Relaxed structures from a DFT study of interstitial O near the interface of amorphous ZrO2 on amorphous Al2O3

They can include metastable forms and reference structures, such as a clean host or a free molecule. Learned potentials proposed many of the starting structures, and made any amorphous part.

A periodic cell (Al52O159Zr40, charge -1, net moment 1 μB), relaxed in r2SCAN:
251
Lattice="11 0 0 0 11 0 0 0 23.5601" pbc="T T T"
O 0.686 4.504 0.127
Al 3.261 7.128 0.06
Zr 0.002 6.551 0.157
Zr 4.603 2.26 0.428
Zr 1.09 9.455 0.37
O 9.584 3.093 0.507
O 3.705 5.401 0.528
O 7.067 7.235 0.526
O 2.284 0.146 0.558
Zr 8.101 1.788 0.824
O 10.075 8.279 1.046
Zr 4.457 9.982 1.02
Zr 8.014 8.905 1.066
O 1.659 7.536 1.233
O 4.358 7.767 1.389
O 8.577 10.934 1.407
O 7.408 4.963 1.611
O 0.821 1.94 1.651
O 6.288 9.815 1.739
Zr 5.32 5.792 1.879
O 4.322 1.071 1.984
O 4.97 3.671 2.001
O 10.207 5.861 2.102
Zr 10.965 3.808 2.162
O 0.755 9.77 2.385
O 6.925 1.617 2.571
O 3.313 9.872 2.677
Zr 2.048 0.591 2.754
O 1.584 4.321 3.056
Zr 10.605 8.023 3.063
O 8.466 8.934 3.114
Zr 2.927 7.927 3.207
Zr 8.227 5.32 3.441
O 3.897 6.14 3.355
O 6.601 6.696 3.371
Zr 7.375 10.783 3.442
Zr 5.144 2.395 3.599
O 9.451 3.585 3.573
O 1.223 7.025 3.877
O 3.242 1.619 4.084
O 9.031 0.711 4.198
O 6.89 3.904 4.234
O 0.932 0.725 4.443
O 9.349 6.936 4.39
O 6.02 9.562 4.432
Zr 2.602 5.022 4.607
O 4.349 3.924 4.701
Zr 7.419 7.946 4.882
Zr 8.314 2.48 5.033
O 10.873 8.94 4.957
O 6.453 1.415 5.114
O 3.374 8.421 5.086
Zr 10.359 10.81 5.534
O 1.756 3.408 5.616
O 7.485 5.953 5.685
O 8.438 9.635 5.665
Zr 2.285 1.413 5.954
Zr 5.742 4.79 6.011
Zr 10.837 7.14 6.085
Zr 4.716 9.461 6.104
O 4.097 0.438 6.233
O 1.548 5.94 6.175
O 9.995 1.934 6.28
O 10.151 5.155 6.286
O 4.104 5.953 6.462
O 6.432 8.293 6.635
O 7.69 3.426 6.732
O 1.239 10.861 6.751
O 4.83 3.298 7.214
Zr 0.713 4.116 7.216
Zr 5.699 1.439 7.446
Zr 8.455 5.215 7.539
O 1.024 8.087 7.47
O 9.315 7.303 7.629
Zr 7.738 9.687 7.606
O 9.871 10.458 7.592
O 7.724 0.805 7.658
Zr 2.809 6.919 7.743
O 5.761 10.364 7.84
O 1.585 2.32 7.888
O 3.678 8.777 7.902
O 6.396 5.323 7.972
Zr 9.491 1.615 8.264
O 9.998 3.72 8.426
O 1.563 5.385 8.537
Zr 0.713 9.895 8.453
O 3.978 0.998 8.822
Zr 5.078 4.267 9.09
O 6.159 2.448 9.216
O 10.966 0.766 9.514
O 4.081 6.099 9.524
O 8.288 9.259 9.5
Zr 4.306 10.009 9.487
O 8.583 5.556 9.566
Zr 2.292 1.792 9.756
O 3.229 3.646 9.804
O 2.171 10.446 9.788
Zr 9.422 7.46 9.877
O 5.741 8.453 9.967
O 10.945 8.815 10.049
O 8.905 2.198 10.146
O 2.063 7.422 10.131
Zr 2.159 5.424 10.509
O 5.896 10.95 10.53
O 0.832 3.767 10.636
Zr 9.639 4.069 10.623
Zr 5.721 1.848 11.105
O 5.638 4.035 11.106
O 10.627 6.095 11.093
Zr 4.724 7.366 11.274
O 3.602 9.097 11.346
Zr 7.228 9.588 11.315
O 3.789 1.56 11.42
Zr 10.184 0.853 11.462
O 8.404 7.776 11.532
Zr 1.514 8.924 11.504
O 1.342 1.451 11.71
O 8.187 0.379 11.933
O 8.315 4.43 12.198
O 3.269 6.063 12.192
O 10.229 2.717 12.278
Al 0.935 3.175 12.334
Al 6.594 4.761 12.331
O 6.324 6.503 12.283
O 10.962 10.124 12.301
O 5.562 9.03 12.537
Al 2.786 1.213 12.873
Al 10.808 6.271 12.855
O 6.501 2.135 12.973
O 1.128 7.477 13.018
O 0.757 4.797 13.184
Al 7.714 7.319 13.172
O 7.633 9.119 13.365
O 2.145 10.488 13.394
Al 8.127 1.322 13.546
O 2.26 2.89 13.527
O 9.186 6.291 13.718
O 4.276 0.667 13.821
Al 2.728 6.638 13.812
O 9.833 0.733 13.871
O 6.671 4.604 14.1
Al 0.349 10.671 14.058
Al 8.46 4.532 14.178
O 3.497 8.2 14.234
Al 5.645 1.538 14.422
Al 3.634 10.021 14.398
O 8.669 2.801 14.492
O 7.037 0.456 14.749
O 4.419 5.874 14.653
Al 1.556 4.083 14.818
O 6.807 7.346 14.941
Al 6.936 9.668 14.896
O 0.876 1.194 15.082
Al 10.252 2.112 15.09
O 1.972 5.826 15.248
Al 4.921 7.55 15.185
Al 5.423 4.622 15.324
O 5.23 9.485 15.437
O 10.82 9.647 15.406
O 10.847 3.845 15.462
O 5.236 2.814 15.596
O 3.114 10.806 15.937
O 8.453 5.204 15.99
O 8.225 9.184 16.008
Al 8.21 7.331 16.143
Al 2.22 1.332 16.206
O 2.404 3.191 16.158
O 9.987 7.083 16.409
O 9.678 1.239 16.53
Al 10.26 5.189 16.608
Al 9.35 10.441 16.593
Al 0.065 8.46 16.688
O 4.311 7.344 16.856
Al 2.292 6.255 16.984
O 5.859 4.893 17.08
Al 4.367 10.3 17.166
O 1.631 7.914 17.339
Al 5.524 2.4 17.357
O 5.329 0.722 17.502
Al 7.647 4.68 17.525
O 0.739 5.491 17.528
O 7.264 2.863 17.564
O 7.346 7.12 17.703
Al 8.551 1.694 17.774
O 10.386 9.7 17.837
O 8.061 0.021 17.863
O 2.485 1.54 17.922
Al 2.525 3.381 17.952
Al 5.603 7.61 18.005
O 9.595 4.382 18.123
O 3.193 5.163 18.076
O 5.549 9.334 18.188
O 2.982 10.069 18.376
O 4.404 3.152 18.597
Al 4.899 4.97 18.644
Al 2.136 8.658 18.869
Al 6.882 10.258 18.882
O 1.151 3.53 19.129
Al 0.152 5.038 19.204
O 7.613 5.116 19.273
Al 2.675 0.502 19.431
O 9.152 2.079 19.357
O 5.293 6.577 19.369
Al 10.689 10.37 19.446
Al 7.998 6.962 19.472
O 0.849 0.629 19.733
O 9.726 6.878 19.663
O 7.646 8.855 19.693
Al 8.809 3.852 19.797
O 0.698 8.989 19.861
O 1.123 6.242 20.14
O 3.054 7.913 20.147
O 6.681 0.427 20.279
Al 0.973 2.297 20.386
O 2.727 1.991 20.469
O 5.328 4.431 20.456
Al 3.956 3.205 20.571
Al 0.008 7.55 20.6
O 9.439 10.787 20.588
Al 8.245 1.281 20.721
O 10.252 4.266 20.747
O 3.732 10.631 20.743
Al 2.685 6.304 20.987
O 7.822 3.049 21.068
Al 5.697 6.081 21.184
O 7.24 6.965 21.178
O 2.958 4.518 21.326
Al 5.25 0.292 21.441
Al 7.22 8.703 21.398
Al 3.941 8.879 21.375
O 5.045 2.221 21.584
O 5.636 9.366 21.708
Al 6.352 3.463 21.847
O 4.299 6.948 21.935
O 0.402 2.399 22.086
O 0.036 8.066 22.302
Al 9.48 10.625 22.34
O 8.412 1.005 22.493
Al 10.307 3.851 22.548
O 6.351 5.072 22.602
O 1.917 6.342 22.629
O 8.367 9.283 22.599
O 9.368 5.497 22.946
O 3.075 8.924 23.019
Al 2.449 4.542 23.097
O 0.017 10.956 23.083
O 5.067 0.363 23.217
O 2.719 2.77 23.422
Al 1.228 1.527 23.484
O 6.548 2.707 23.505
Al 7.71 5.689 23.548

A periodic cell (Al52O159Zr40), relaxed in r2SCAN:
251
Lattice="11 0 0 0 11 0 0 0 23.5601" pbc="T T T"
O 0.706 4.497 0.133
Al 3.284 7.124 0.065
Zr 0.022 6.546 0.156
Zr 4.622 2.248 0.417
Zr 1.112 9.447 0.371
O 9.61 3.083 0.507
O 3.726 5.396 0.536
O 7.081 7.235 0.528
O 2.309 0.135 0.571
Zr 8.125 1.78 0.822
Zr 4.472 9.974 1.027
O 10.092 8.273 1.051
Zr 8.031 8.904 1.067
O 1.673 7.535 1.254
O 4.374 7.761 1.401
O 8.589 10.928 1.428
O 7.438 4.961 1.59
O 0.848 1.928 1.658
O 6.302 9.809 1.756
Zr 5.343 5.78 1.869
O 4.333 1.067 1.988
O 4.996 3.663 1.997
O 10.215 5.851 2.111
Zr 10.992 3.792 2.154
O 0.77 9.777 2.395
O 6.951 1.61 2.588
O 3.338 9.86 2.704
Zr 2.076 0.579 2.759
O 1.609 4.31 3.062
Zr 10.631 8.03 3.059
O 8.483 8.927 3.12
Zr 2.957 7.917 3.227
Zr 8.273 5.323 3.395
O 3.925 6.132 3.362
O 6.636 6.684 3.371
Zr 7.397 10.77 3.448
Zr 5.166 2.377 3.584
O 9.475 3.578 3.564
O 1.243 7.036 3.891
O 3.28 1.586 4.111
O 9.05 0.716 4.21
O 6.924 3.917 4.222
O 9.364 6.94 4.397
O 0.966 0.729 4.465
O 6.032 9.55 4.458
Zr 2.633 5.006 4.604
O 4.377 3.903 4.696
Zr 7.43 7.935 4.876
Zr 8.326 2.49 5.022
O 10.891 8.948 4.967
O 6.46 1.425 5.131
O 3.404 8.38 5.144
Zr 10.391 10.82 5.521
O 1.781 3.399 5.632
O 7.47 5.977 5.729
O 8.454 9.642 5.654
Zr 2.323 1.411 5.967
Zr 5.779 4.742 5.996
Zr 10.845 7.146 6.081
Zr 4.742 9.435 6.145
O 1.545 5.921 6.161
O 4.138 0.407 6.271
O 10.021 1.976 6.274
O 10.134 5.172 6.285
O 4.114 5.905 6.445
O 7.668 3.444 6.719
O 6.471 8.307 6.668
O 1.286 10.864 6.783
O 4.809 3.238 7.201
Zr 0.686 4.119 7.189
Zr 5.721 1.404 7.434
Zr 8.44 5.245 7.541
O 1.063 8.085 7.461
O 7.756 0.806 7.617
Zr 7.787 9.691 7.584
O 9.904 10.459 7.578
Zr 2.834 6.898 7.686
O 9.335 7.334 7.653
O 1.541 2.337 7.905
O 5.794 10.355 7.936
O 6.37 5.263 7.996
O 3.729 8.738 7.975
Zr 9.517 1.623 8.243
O 9.952 3.75 8.423
O 1.515 5.425 8.532
Zr 0.722 9.868 8.45
O 3.918 0.98 8.844
Zr 5.044 4.183 9.051
O 6.097 2.382 9.261
O 4.063 6.037 9.43
O 10.988 0.76 9.506
O 8.363 9.325 9.515
Zr 4.291 10.044 9.549
O 8.531 5.611 9.569
Zr 2.218 1.751 9.751
O 3.152 3.623 9.829
O 2.162 10.414 9.843
Zr 9.421 7.469 9.924
O 8.868 2.17 10.101
O 0.017 8.743 10.053
O 2.248 7.406 10.246
O 5.77 8.499 10.166
Zr 2.071 5.351 10.489
Zr 9.523 4.07 10.605
O 0.695 3.81 10.655
O 5.823 10.974 10.665
O 5.564 4.04 11.11
O 10.587 6.145 11.102
Zr 4.479 7.251 11.073
Zr 5.586 1.887 11.186
Zr 7.254 9.633 11.221
Zr 10.159 0.842 11.442
O 3.662 1.518 11.459
Zr 1.55 8.948 11.549
O 3.659 9.085 11.458
O 8.404 7.871 11.617
O 1.203 1.518 11.721
O 8.223 0.324 11.981
O 10.062 2.72 12.24
O 8.223 4.513 12.163
O 3.215 5.917 12.203
O 6.137 6.572 12.236
Al 6.496 4.839 12.319
O 10.982 10.13 12.312
Al 0.733 3.266 12.365
Al 2.573 1.342 12.874
Al 10.719 6.358 12.877
O 6.523 2.114 12.978
O 1.134 7.484 13.023
Al 7.52 7.367 13.155
O 6.926 9.12 13.211
O 0.518 4.835 13.255
O 2.179 10.547 13.397
Al 8.174 1.37 13.546
O 2.091 3.018 13.483
O 4.721 0.168 13.683
O 9.069 6.381 13.716
Al 2.755 6.577 13.81
O 9.868 0.77 13.877
O 3.959 1.431 14.044
O 6.627 4.621 14.075
Al 0.353 10.693 14.07
Al 8.415 4.583 14.157
O 3.575 8.147 14.162
Al 3.579 9.913 14.427
Al 5.727 1.574 14.487
O 8.697 2.856 14.49
O 4.394 5.835 14.694
O 7.136 0.5 14.811
Al 1.507 4.112 14.853
O 6.784 7.277 14.93
Al 6.871 9.728 14.883
O 0.92 1.209 15.066
Al 10.267 2.127 15.134
O 1.95 5.841 15.248
Al 4.939 7.499 15.221
Al 5.442 4.62 15.369
O 10.857 9.64 15.395
O 5.235 9.404 15.533
O 10.867 3.813 15.561
O 5.372 2.837 15.681
O 8.254 9.165 15.831
O 3.157 10.781 15.911
O 8.455 5.209 15.987
O 2.461 3.207 16.125
Al 8.224 7.294 16.085
Al 2.302 1.345 16.158
O 10.005 7.075 16.388
O 9.687 1.212 16.532
Al 10.272 5.196 16.631
Al 9.336 10.414 16.552
Al 0.079 8.448 16.684
O 4.296 7.316 16.881
Al 2.32 6.256 16.994
O 5.894 4.933 17.107
Al 4.394 10.264 17.172
O 1.649 7.918 17.331
Al 5.567 2.374 17.416
O 5.347 0.696 17.483
Al 7.672 4.676 17.539
O 0.758 5.506 17.543
O 7.296 2.857 17.625
O 7.376 7.159 17.683
Al 8.565 1.657 17.785
O 10.359 9.675 17.817
O 8.051 10.98 17.828
O 2.528 1.537 17.885
Al 2.549 3.374 17.937
Al 5.622 7.596 18.009
O 9.604 4.386 18.131
O 3.214 5.147 18.08
O 5.551 9.315 18.235
O 2.993 10.063 18.36
O 4.434 3.143 18.612
Al 4.921 4.966 18.658
Al 2.154 8.654 18.866
Al 6.899 10.233 18.898
O 1.168 3.519 19.113
Al 0.175 5.033 19.213
O 7.634 5.127 19.282
Al 2.691 0.5 19.407
O 9.181 2.056 19.359
O 5.317 6.575 19.381
Al 10.698 10.363 19.418
Al 8.021 6.966 19.47
O 0.862 0.625 19.695
O 9.747 6.872 19.668
O 7.675 8.846 19.711
Al 8.825 3.842 19.793
O 0.707 8.985 19.843
O 3.066 7.908 20.15
O 1.139 6.234 20.157
O 6.702 0.423 20.277
Al 0.982 2.287 20.371
O 2.739 1.983 20.453
O 5.344 4.425 20.465
Al 3.967 3.198 20.573
Al 0.028 7.55 20.599
O 9.461 10.775 20.58
Al 8.268 1.272 20.726
O 10.272 4.247 20.744
O 3.75 10.624 20.734
Al 2.703 6.3 20.995
O 7.836 3.038 21.063
Al 5.717 6.077 21.188
O 7.266 6.955 21.196
O 2.973 4.512 21.334
Al 5.265 0.282 21.439
Al 7.24 8.692 21.412
Al 3.96 8.875 21.372
O 5.055 2.213 21.592
O 5.654 9.362 21.711
Al 6.368 3.456 21.844
O 4.315 6.944 21.941
O 0.426 2.387 22.082
O 0.064 8.069 22.306
Al 9.513 10.612 22.329
O 8.445 0.994 22.497
Al 10.332 3.839 22.544
O 6.361 5.062 22.609
O 1.937 6.338 22.643
O 8.39 9.28 22.607
O 9.394 5.493 22.944
O 3.095 8.919 23.026
Al 2.469 4.535 23.101
O 0.043 10.949 23.085
O 5.082 0.35 23.22
O 2.738 2.762 23.425
Al 1.25 1.516 23.482
O 6.571 2.693 23.503
Al 7.73 5.699 23.522

A periodic cell (Al52O159Zr40), relaxed in r2SCAN:
251
Lattice="11 0 0 0 11 0 0 0 23.5601" pbc="T T T"
O 0.697 4.496 0.133
Al 3.276 7.12 0.058
Zr 0.016 6.545 0.153
Zr 4.609 2.248 0.422
Zr 1.106 9.45 0.372
O 9.597 3.085 0.505
O 3.719 5.394 0.532
O 7.082 7.225 0.513
O 2.301 0.141 0.568
Zr 8.113 1.79 0.808
Zr 4.475 9.972 1.017
O 10.102 8.273 1.052
Zr 8.041 8.878 1.062
O 1.673 7.534 1.242
O 4.376 7.76 1.387
O 8.583 10.932 1.424
O 7.434 4.958 1.592
O 0.832 1.923 1.661
O 6.312 9.793 1.722
Zr 5.346 5.779 1.865
O 4.35 1.065 1.991
O 4.994 3.664 1.994
O 10.215 5.85 2.109
Zr 10.991 3.793 2.158
O 0.78 9.771 2.394
O 6.965 1.631 2.591
O 3.346 9.869 2.692
Zr 2.072 0.583 2.763
O 1.605 4.296 3.073
Zr 10.654 8.017 3.067
O 8.508 8.93 3.114
Zr 2.966 7.916 3.198
O 3.934 6.132 3.349
Zr 8.275 5.331 3.404
O 6.65 6.696 3.365
Zr 7.431 10.784 3.384
Zr 5.16 2.395 3.591
O 9.484 3.58 3.575
O 1.272 7.008 3.869
O 3.248 1.641 4.086
O 9.044 0.691 4.245
O 6.936 3.925 4.221
O 9.396 6.944 4.402
O 6.087 9.594 4.422
O 0.971 0.716 4.479
Zr 2.629 5.026 4.6
O 4.387 3.93 4.683
Zr 7.465 7.951 4.881
Zr 8.352 2.491 5.034
O 10.946 8.943 4.965
O 3.428 8.396 5.094
O 6.457 1.479 5.166
Zr 10.406 10.801 5.559
O 1.804 3.438 5.676
O 7.521 5.98 5.707
O 8.527 9.581 5.706
Zr 2.316 1.435 5.972
Zr 5.807 4.776 5.973
Zr 10.855 7.17 6.117
Zr 4.764 9.491 6.053
O 4.132 0.457 6.21
O 1.579 5.961 6.18
O 10.027 1.95 6.285
O 10.181 5.181 6.318
O 4.143 5.942 6.415
O 6.462 8.327 6.632
O 7.686 3.452 6.722
O 1.292 10.886 6.816
O 4.838 3.304 7.181
Zr 0.74 4.172 7.256
Zr 5.777 1.479 7.37
O 1.077 8.109 7.49
O 7.797 0.813 7.642
Zr 8.47 5.242 7.555
Zr 2.893 6.933 7.649
Zr 7.789 9.696 7.609
O 9.93 10.447 7.623
O 9.349 7.332 7.668
O 5.796 10.412 7.81
O 1.523 2.355 7.935
O 3.72 8.799 7.86
O 6.405 5.329 7.968
Zr 9.571 1.612 8.266
O 9.999 3.75 8.442
Zr 0.767 9.882 8.496
O 1.521 5.551 8.58
O 3.937 1.049 8.781
Zr 5.087 4.25 9.04
O 6.17 2.455 9.187
O 4.066 6.094 9.444
Zr 4.338 10.101 9.374
O 8.315 9.293 9.534
O 0.01 0.741 9.559
O 8.584 5.598 9.583
Zr 2.265 1.807 9.78
O 3.203 3.684 9.784
Zr 9.441 7.481 9.922
O 2.24 10.407 9.873
O 5.713 8.486 9.976
O 8.929 2.186 10.135
O 0.058 8.741 10.105
O 2.409 7.569 10.43
O 5.894 0 10.469
Zr 2.154 5.398 10.509
O 0.841 3.761 10.645
Zr 9.619 4.085 10.623
Zr 5.714 1.889 11.1
O 5.625 4.052 11.067
O 10.658 6.094 11.094
Zr 4.534 7.36 11.142
Zr 7.135 9.579 11.266
O 3.779 1.6 11.428
Zr 10.128 0.872 11.479
O 3.845 9.358 11.489
O 8.413 7.823 11.575
O 1.314 1.452 11.743
Zr 1.495 9.014 11.661
O 8.142 0.368 11.934
O 8.263 4.468 12.154
O 3.268 5.933 12.217
O 6.215 6.587 12.22
O 10.194 2.743 12.269
Al 6.541 4.849 12.282
O 10.89 10.115 12.334
Al 0.904 3.188 12.355
O 5.017 9.231 12.368
Al 2.768 1.249 12.885
Al 10.781 6.281 12.871
O 6.454 2.125 12.975
O 1.113 7.48 13.036
O 0.7 4.796 13.21
Al 7.619 7.343 13.165
O 7.264 9.118 13.282
O 2.115 10.459 13.36
Al 8.078 1.335 13.545
O 2.235 2.911 13.534
O 9.133 6.313 13.701
Al 2.75 6.572 13.83
O 4.209 0.693 13.867
O 9.795 0.757 13.857
O 6.631 4.649 14.046
Al 0.301 10.692 14.079
Al 8.413 4.556 14.15
O 3.461 8.172 14.219
Al 5.601 1.551 14.44
Al 3.611 10.002 14.394
O 8.634 2.825 14.467
O 4.386 5.878 14.671
O 7.006 0.478 14.759
Al 1.527 4.066 14.841
O 6.775 7.311 14.938
Al 6.885 9.703 14.894
O 0.849 1.194 15.067
Al 10.21 2.126 15.091
Al 4.895 7.55 15.196
Al 5.42 4.645 15.314
O 1.946 5.801 15.259
O 5.19 9.48 15.414
O 10.793 9.646 15.405
O 10.823 3.829 15.481
O 5.221 2.859 15.573
O 8.211 9.176 15.93
O 3.034 10.74 15.933
O 8.422 5.203 15.977
Al 8.189 7.312 16.122
Al 2.192 1.3 16.211
O 2.381 3.161 16.164
O 9.97 7.076 16.393
O 9.634 1.225 16.509
Al 10.231 5.18 16.608
Al 9.321 10.425 16.578
Al 0.047 8.451 16.685
O 4.313 7.371 16.868
Al 2.246 6.235 16.994
O 5.849 4.902 17.076
Al 4.332 10.285 17.154
Al 5.49 2.414 17.328
O 1.613 7.904 17.336
O 5.255 0.743 17.366
Al 7.634 4.66 17.519
O 0.703 5.485 17.538
O 7.233 2.849 17.552
O 7.347 7.138 17.702
Al 8.51 1.671 17.762
O 10.354 9.69 17.83
O 8.025 10.993 17.84
O 2.459 1.515 17.926
Al 2.512 3.359 17.955
Al 5.606 7.625 18.013
O 9.562 4.358 18.109
O 3.175 5.158 18.07
O 5.553 9.357 18.186
O 2.976 10.053 18.387
O 4.385 3.149 18.589
Al 4.883 4.975 18.635
Al 2.129 8.64 18.867
Al 6.906 10.216 18.91
O 1.138 3.521 19.129
Al 0.132 5.031 19.213
O 9.124 2.055 19.339
O 7.599 5.104 19.267
Al 2.664 0.486 19.439
O 5.292 6.579 19.37
Al 10.682 10.359 19.435
Al 7.999 6.937 19.47
O 0.839 0.615 19.746
O 9.729 6.836 19.658
O 7.659 8.824 19.713
Al 8.794 3.83 19.786
O 0.681 8.971 19.846
O 1.119 6.223 20.15
O 3.044 7.902 20.153
O 6.676 0.414 20.271
Al 0.969 2.288 20.387
O 5.322 4.422 20.448
O 2.723 1.982 20.466
Al 3.951 3.197 20.566
Al 0.003 7.533 20.596
O 9.429 10.772 20.577
Al 8.239 1.268 20.718
O 10.239 4.237 20.739
O 3.73 10.619 20.749
Al 2.682 6.293 20.99
O 7.814 3.032 21.065
Al 5.694 6.068 21.179
O 7.249 6.937 21.189
O 2.958 4.509 21.332
Al 5.249 0.28 21.438
Al 7.224 8.674 21.418
Al 3.943 8.867 21.374
O 5.04 2.211 21.583
O 5.641 9.352 21.706
Al 6.346 3.453 21.839
O 4.302 6.941 21.936
O 0.41 2.392 22.091
O 0.038 8.054 22.298
Al 9.495 10.612 22.327
O 8.424 0.99 22.491
Al 10.316 3.842 22.544
O 6.342 5.057 22.603
O 1.926 6.335 22.638
O 8.381 9.271 22.604
O 9.385 5.489 22.939
O 3.085 8.918 23.025
Al 2.46 4.534 23.102
O 0.028 10.944 23.081
O 5.077 0.353 23.216
O 2.725 2.762 23.43
Al 1.238 1.518 23.487
O 6.554 2.694 23.499
Al 7.72 5.681 23.519
